DFT results

crystal, case, method, remark, result
6-atom iron cluster adsorbed on the α-cristobalite SiO2(101) surface bearing 2.4 trimethylsiloxy and 2.4 OH groups per nm², "lowest-energy geometry found, no chemical reaction with the support", HSE06+D3(BJ)//r²SCAN+rVV10, the same calculation in r2SCAN+rVV10 missed its lab check; may include a change of the surface itself; an atom lies within the surface; rests on an intact structure that is metastable against reacting with the surface, mean adsorption energy per atom relative to free atoms (positive = exothermic) 1.78 eV; reaction energy for dissociation into adsorbed fragments of 4 and 2 atoms 3.36 eV
2-atom Co cluster on the bare m-ZrO2(-111) surface, "lowest-energy geometry found, no chemical reaction with the support", HSE06+D3(BJ)//r²SCAN+rVV10, the same calculation in r2SCAN+rVV10 missed its lab check, mean adsorption energy per atom relative to free atoms (positive = exothermic) 2.14 eV
Re_6 cluster adsorbed on a freestanding MoS2 monolayer with a top-side S vacancy concentration of 1/16, "lowest-energy geometry found, no chemical reaction with the support", HSE06+D3(BJ)//r²SCAN+rVV10, the same calculation in r2SCAN+rVV10 missed its lab check, mean adsorption energy per atom relative to free atoms (positive = exothermic) 5.00 eV
Sb_3 on clean Si(100)-p(2×2) with buckled dimers, "lowest-energy geometry found, no chemical reaction with the support", DFT (PBEsol), the same calculation in r2SCAN+rVV10 missed its lab check, mean adsorption energy per atom relative to free atoms (positive = exothermic) 3.50 eV
"a 4-atom Sb cluster on 4H-SiC(0001), with one H on each top Si atom", "lowest form found, unreacted with the surface", rev-vdW-DF2, the same calculation in r2SCAN+rVV10 missed its lab check, mean adsorption energy per atom relative to free atoms (positive = exothermic) 2.52 eV; reaction energy for dissociation into adsorbed fragments of 2 and 2 atoms 2.98 eV
adsorbed tin cluster of 5 atoms on single-layer MoTe2, "lowest-energy geometry found, no chemical reaction with the support", DFT (PBEsol), the same calculation in r2SCAN+rVV10 missed its lab check; the program warned about an electronic state, mean adsorption energy per atom relative to free atoms (positive = exothermic) 2.84 eV
cluster of 3 nickel atoms on a bare (10-10)-oriented wurtzite ZnO substrate, "lowest-energy geometry found, no chemical reaction with the support", rev-vdW-DF2, the same calculation in r2SCAN+rVV10 missed its lab check; rests on an intact structure that is metastable against reacting with the surface; the program warned about an electronic state, mean adsorption energy per atom relative to free atoms (positive = exothermic) 3.31 eV
Ni_4 on ML 1T-PtSe2, "lowest-energy geometry found, no chemical reaction with the support", rev-vdW-DF2, the same calculation in r2SCAN+rVV10 missed its lab check; rests on an intact structure that is metastable against reacting with the surface; the program warned about an electronic state, mean adsorption energy per atom relative to free atoms (positive = exothermic) 3.18 eV
Sn6 cluster on Ag(111), "lowest-energy geometry found, no chemical reaction with the support", DFT (PBEsol), the same calculation in r2SCAN+rVV10 missed its lab check; the program warned about an electronic state, mean adsorption energy per atom relative to free atoms (positive = exothermic) 3.81 eV